crystal  system  functional  nearest-neighbor Mn-Mo distance (shortest) [Å]  Bader-analysis charge state of the manganese solute (negative = electrons gained) [e]  dilation normal to the GB plane relative to the clean GB [Å]
bcc Mo Σ5 (210)[001] symmetrical tilt grain boundary containing Mn  substitutional at Mo site, 1.13 solute atoms/nm²  r2SCAN  2.48  -0.07  -0.04